{"formula": "a shorted capacitor of wurtzite Zn0.67Mg0.33O (0001) between N-ended TaN(111) electrodes", "case": "8 cation planes thick, ordered alloy with zigzag chains of the rarer cation, rock-salt TaN strained to fit the film, abrupt single-domain model, at the interface that the polarization points toward", "xc": "r2SCAN+rVV10", "remark": "not checked against measurements; an electrode reconstructed", "areal density of contacts from the film's Zn to the electrode's N [per nm²]": 7.3, "shortest length of contacts from the film's Zn to the electrode's N [Å]": 2.01, "mean length of contacts from the film's Zn to the electrode's N [Å]": 2.01, "areal density of contacts from the film's Mg to the electrode's N [per nm²]": 3.7, "shortest length of contacts from the film's Mg to the electrode's N [Å]": 2.08, "mean length of contacts from the film's Mg to the electrode's N [Å]": 2.08}
{"formula": "SiF3CH3 on Ru(0001)", "xc": "rev-vdW-DF2", "C-H bond length within the adsorbate [Å]": 1.10, "C-Si bond length within the adsorbate [Å]": 1.83, "longest Si-F bond length within the adsorbate [Å]": 1.60}
{"formula": "gas-phase reaction Si(iPr)(OMe)3 → Si(OMe)3 + iPr", "xc": "a collision-limit estimate on PBE0-D3(BJ)", "remark": "not checked against measurements", "log10 of an upper bound on the high-pressure rate constant in s⁻¹ (200 °C)": -18.7, "log10 of an upper bound on the high-pressure rate constant in s⁻¹ (300 °C)": -11.9, "log10 of an upper bound on the high-pressure rate constant in s⁻¹ (400 °C)": -7.2}
{"formula": "Si(100)-(2×1), with one H on each dimer atom", "case": "reaction Si-H* + aniline → Si-NHPh* + H2, 1.18 nm² cell", "xc": "HSE06-D3(BJ)//r2SCAN+rVV10", "remark": "r2SCAN+rVV10 missed its lab check on barriers; a lower path may exist", "activation barrier (from the adsorbed state) [eV]": 1.65, "transition-state energy (relative to the separated reactants) [eV]": 1.17}